Calculated properties

compound & symmetry & method & electrons per atom (filled shells, La 5d) & band centre from the Fermi level (filled shells, La 5d) [eV] & electrons per atom (filled shells, La 4f) & band centre from the Fermi level (filled shells, La 4f) [eV] & electrons per atom (filled shells, Al 3p) & band centre from the Fermi level (filled shells, Al 3p) [eV] \\
\hline
La2Al3Si2 & C2/m & DFT (r2SCAN) & 2.5 & -2.24 & 0.1 & -1.74 & 1.9 & -3.16 \\